Crystal & Symmetry & Theory & Superconducting temperature at other mu star (0.10) [K] & Superconducting temperature at other mu star (0.16) [K] \\
\hline
Zr5Ge3 & No. 193 & r²SCAN & 0.00 & 0.00 \\
Sc3Sb2Te & No. 194 & r²SCAN & 0.00 & 0.00 \\
BiPtTe & P213 & PBEsol+SOC & 1.9 & 0.80 \\
LaAuAl3 & I4mm & r²SCAN & 0.00 & 0.00 \\
W3Mo & P4/mmm & r²SCAN & 0.10 & 0.00 \\
Rh3Ti & No. 221 & r²SCAN & 1.2 & 0.20 \\
GaHf2Sb3 & No. 115 & r²SCAN & 0.87 & 0.16 \\
Pd4SrB & No. 62 & r²SCAN & 0.00 & 0.00 \\
Pd3Se2 & No. 155 & r²SCAN & 0.00 & 0.00 \\
Sn3PdRh2Y3 & No. 189 & r²SCAN & 0.00 & 0.00 \\
Bi3Sr & No. 221 & PBEsol+SOC & 4.6 & 3.2 \\
PdNi6Ca3B2 & No. 166 & r²SCAN & 0.00 & 0.00 \\
ZnPd2 & No. 62 & r²SCAN & 0.00 & 0.00 \\
L12 Rh3Ta & - & PBEsol+SOC & 0.00 & 0.00 \\
Ag4Sc & No. 87 & r²SCAN & 0.00 & 0.00 \\
MgTaRuRh & F-43m & r²SCAN & 0.00 & 0.00 \\
Mo3W & No. 166 & PBEsol+SOC & 0.72 & 0.00 \\
hexagonal TiB2 & - & r²SCAN & 0.00 & 0.00 \\
MgPtZn2 & I4/mmm & PBEsol+SOC & 0.00 & 0.00 \\
Cu8BaAs4 & No. 87 & PBEsol & 0.13 & 0.00 \\
MnP-type NiSi & Pnma & r²SCAN & 0.00 & 0.00 \\
Zr6C5O & C2/m & r²SCAN & 1.0 & 0.00 \\
Mg2Tl & P-62m & PBEsol+SOC & 1.1 & 0.38 \\
D019 Ir3Mo & - & r²SCAN & 0.87 & 0.11 \\
Ir & No. 194 & r²SCAN & 2.1 & 0.61 \\
AlGa4Co & No. 140 & r²SCAN & 4.6 & 2.2 \\
Y4Sb3Te & No. 47 & r²SCAN & 0.00 & 0.00 \\
InIrRuHf & No. 216 & r²SCAN & 0.00 & 0.00 \\
Heusler InCu2Sc & - & r²SCAN & 0.00 & 0.00 \\
Pt2LaB & No. 180 & PBEsol+SOC & 0.15 & 0.00 \\
SnAuCa & No. 44 & PBEsol+SOC & 0.00 & 0.00 \\
α-Ta5Si3 & I4/mcm & r²SCAN & 0.21 & 0.00 \\